Computed values

| Compound | Space group | Case | Method | Remark | Result |
|---|---|---|---|---|---|
| Pd4TeS | No. 164 | periodic 2/2 multilayer | r²SCAN | - | density 9.085 g/cm3; average nearest-neighbor distance 2.584 Å; cell parameter a 3.716 Å; c-axis length 17.89 Å; mean nearest-neighbour (NN) distance of tellurium for a coordination number of 6 2.653 Å; mean nearest-neighbour (NN) distance of sulfur for a coordination number of 6 2.533 Å |
| Rb2AgAuC4 | Pmmm | 1 + 1 superlattice | r²SCAN | - | calculated energy band gap 2.4 eV |
| V2CrAl | P42/mmc | - | SCAN | doubtful: it includes the strain energy of another functional's geometry | E_form -0.1 eV atom⁻¹ |
| Sb2SSe2 | - | sheet, two layers, parallel, Se over S | HSE06+D3 | - | ionisation energy 5.5 eV |
| SrCo2Ga | No. 59 | - | optB88-vdW | doubtful: the average over energy may be far from the value at the Fermi level itself, and can even change the other way | average DOS within approximately ±0.4 eV of the Fermi level 0.846 states/eV per atom |
| TiWMn | No. 107 | - | SCAN+rVV10 | - | E_form -0.1 eV atom⁻¹ |
| WRh2 | No. 63 | - | SevenNet-0 (machine-learned potential) | - | E_form -0.3 eV atom⁻¹ |
| Ba4Sb2Sn2AsP | No. 6 | periodic 1/1 multilayer | SevenNet-0 (machine-learned potential) | - | E_form -0.9 eV atom⁻¹ |
| ZrNb2MoS8 | No. 8 | - | optPBE-vdW | doubtful: it includes the strain energy of another functional's geometry | E_form -1.2 eV atom⁻¹ |
| CsKRbAu3As2 | No. 166 | periodic 2/2 multilayer | r²SCAN | - | orientationally averaged effective hole mass (harmonic average) 0.586 m_0 |
| Sc6SiGeS4 | No. 47 | periodic 1/1 multilayer | HSE12+SOC | - | calculated energy band gap 0.0 eV |
| La2Pd2Ag | Cmmm | - | r²SCAN | - | E_form -0.7 eV atom⁻¹ |
| Hf2Sn2S7Te | No. 8 | - | LDA | - | average DOS within approximately ±0.4 eV of the Fermi level 0.152 states/eV per atom |
| TiGeO4 | No. 88 | - | PBEsol0 | - | optical transition energy (median) 8.761 eV |
| Zn2C | No. 225 | - | RPA@r²SCAN | - | E_form 0.6 eV atom⁻¹ |
| Ni2AsSe2 | - | sheet, two layers, parallel, Se over Se | r²SCAN | - | average DOS within approximately ±0.2 eV of the Fermi level 0.471 states/eV per atom |